First-principles data

r2SCAN gives Pd₃Ag₂Se₂ (C2/m, monoclinic) an ε_2 at 0.5 eV excluding the intraband (Drude) term of 55, an ε_2 at 0.75 eV excluding the intraband (Drude) term of 38, an ε_2 at 1 eV excluding the intraband (Drude) term of 32, an ε_2 at 1.25 eV excluding the intraband (Drude) term of 26, an ε_2 at 1.5 eV excluding the intraband (Drude) term of 20 and an ε_2 at 2 eV excluding the intraband (Drude) term of 13.

r2SCAN predicts that AuGeSi (Pmm2, orthorhombic) has an ε_2 at 3 eV excluding the intraband (Drude) term of 13 and an ε_2 at 5 eV excluding the intraband (Drude) term of 9.9.